Calculated properties

Calculations on Cs2Sr2Co2O7 (space group P-31m) with r2SCAN+U yield a theoretical band gap of 1.97 eV.